Calculated properties

NiAs-type AlAs in P63/mmc, Ge substituting for Al, 1 in 24 by r2SCAN → substitution energy 1.36 eV
Li$_3$BrI$_2$ in Imm2, Se on the I site, 1-in-18 replacement by r2SCAN → net spin moment of the cell 1 μB, largest spin moment on one atom 0.562 μB
NpCo$_2$ in Fd$\bar{3}$m by PBEsol → spin polarisation near the Fermi level 48.93 %, largest spin moment on one atom 2.365 μB; vs experimental value: ordered moment = 0.5 μB (cubic Laves phase (MgCu2 type), for Np, neutron diffraction or Mössbauer)
Ti$_2$Co$_2$NiSi$_4$ in P$\bar{3}$m1 by HSE06 → formation energy -0.46 eV/atom
Ba2CdSb2 in Ibam by PBEsol → formation energy -0.88 eV/atom
Ba$_2$SrHf$_2$O$_7$ in I4/mmm, neutral vacant Ba site, supercell of 24 atoms by r2SCAN → mean outward shift of the defect site's first shell of neighbours 0.062 Å, largest shift of a host atom 0.164 Å
BaAlSnH(11$\bar{2}$0) slab in P3m1, 11.4-Å-thick slab by HSE06 → calculated band gap 0.80 eV
CaAuBi in F$\bar{4}$3m, Ag on the Ca site, 1-in-8 replacement by HSE06 → density of states within about 0.4 eV of the Fermi level 0.123 states/eV per atom
Ag$_7$In$_6$(10$\bar{1}$1) slab in R$\bar{3}$m, 4.8-Å-thick slab by HSE06 (remark: doubtful: it includes the strain energy of another functional's geometry) → surface energy 0.66 J/m2
PtNiAl2 in I-4m2, Ag substituting for Pt, 1 in 9 by r2SCAN (remark: doubtful) → substitution energy 2.14 eV
PtPd$_3$Bi$_8$ in R$\bar{3}$ by PBEsol → volume 25.2 Å³/atom
ordered Hf$_{0.5}$Zr$_{2.5}$PAs in Cm by HSE06 → volume 19.9 Å³/atom
Al5Ga3P2Sb6 in Pm by HSE06 (remark: doubtful: it includes the strain energy of another functional's geometry) → energy of mixing from Ga4PSb3 and Al4PSb3 in the R3m structure 8.523 meV/atom
FeAsSe in P2$_1$/c by PBEsol → calculated band gap 0.54 eV; vs experimental value: band gap = 0.6 eV (arsenopyrite type, ceramic, thermal gap, from data at 600-900 K, resistivity versus temperature)
TiRh$_3$(10$\bar{1}$0) slab in P6$_3$/mmc, 9.4-Å-thick slab by rev-vdW-DF2 (remark: doubtful: it includes the strain energy of another functional's geometry) → surface energy 2.64 J/m2
V5MoFe4 in P4/mmm, (110) surface, 8.2 Å film by r2SCAN (remark: doubtful) → surface energy 2.46 J/m2
T′-lanthanum cuprate, Mg on the Cu site, 1-in-5 replacement by PBEsol → density of states within about 0.4 eV of the Fermi level 0.101 states/eV per atom
Rh$_8$Co(100) slab in I4/mmm, 8.0-Å-thick slab by HSE06 (remark: not the ground state; doubtful) → net magnetic moment 1.51 μB/atom
NaCaClBr$_2$ in Cmcm, I on the Br site, 1-in-12 replacement by HSE06 → lattice constant a 4.208 Å, lattice constant b 13.69 Å, lattice constant c 10.10 Å, mean distance from the doped site to its 2 nearest neighbours 3.101 Å, change in volume per atom 2.155 %
ordered InSe$_{0.75}$S$_{0.25}$, sheet by vdW-DF-C09 (remark: doubtful: the cell and its end members may not have kept one structure) → energy of mixing from InSe and InS as such sheets 2.733 meV/atom
Mn$_2$AlSi in P4/mmm by PBEsol → lowest optical phonon at the zone centre (negative if imaginary) 215.7 cm⁻¹
terbium dialuminide in Fd$\bar{3}$m by r2SCAN → density of states within about 0.4 eV of the Fermi level 1.603 states/eV per atom, spin polarisation near the Fermi level -74.35 %, largest spin moment on one atom 6.244 μB
La$_3$BiSe$_2$ in P$\bar{3}$m1 by HSE06 (remark: doubtful: it includes the strain energy of another functional's geometry) → formation energy -1.89 eV/atom
ordered Ga$_{0.5}$Al$_{0.5}$Sb$_{0.5}$As$_{0.5}$ in P1 by PBEsol → median energy of the optical transitions 3.466 eV